First-principles data

* HfO₂(1̄11) (monoclinic, hydroxylated, 2.3 terminal OH nm⁻² + 2.3 bridging OH nm⁻²), C atom (in C13H17Hf; bonded to 3 H and C; one of 2 alike) of the adsorbed product of the step O-H* + Hf(MeCp)2Me(OMe) → O-Hf(MeCp)2Me* + MeOH, θ = 0.76 nm⁻²: r²SCAN ΔSCF on r²SCAN+rVV10 geometries (remark: not checked against measurements; the product may have lower forms) initial-state part of the C 1s shift (relative to C bonded to 3 H and C in gaseous Hf(MeCp)2Me(OMe)) 0.50 eV
* (2×2)-O_hcp/Ru(0001) at θ_O = 0.25, C atom (in C6H6, which has no bond to the surface; bonded to H and 2 C; one of 6 alike) of reacted (benzene)(1,3-cyclohexadiene)ruthenium (split into C6H8Ru (on O and Ru) and C6H6 (with no bond to the surface)), θ = 0.99 nm⁻²: r²SCAN ΔSCF on r²SCAN+rVV10 geometries (remark: not checked against measurements; other products may be lower) initial-state part of the C 1s shift (relative to C bonded to H, 2 C and Ru in gaseous Ru(C6H6)(chd), a mean over 6 such atoms, after adding the adsorbate-free surface's work function) 0.84 eV
* bare anatase TiO2(101), C atom (bonded to O, and to Ti of the surface) of intact adsorbed CO, coverage 0.86 per nm²: r²SCAN ΔSCF on r²SCAN+rVV10 geometries (remark: not checked against measurements) C 1s BE shift, initial-state part (reference: C bonded to O in gas-phase CO) 1.22 eV
* monoclinic ZrO₂ (space group P2₁/c), carbon atom occupying an oxygen lattice site adjacent to a gallium atom occupying a zirconium lattice site, charge +1, on the O site with 3 Zr at 2.05 to 2.16 Å, atom: C with 2 O at 1.43 to 1.44 Å, 1 Ga at 1.89 Å and 1 Zr at 2.40 Å, part of the defect: r²SCAN ΔSCF (remark: such values missed their lab check) initial-state contribution to the C 1s core-level shift relative to interstitial C in charge state +4 -5.60 eV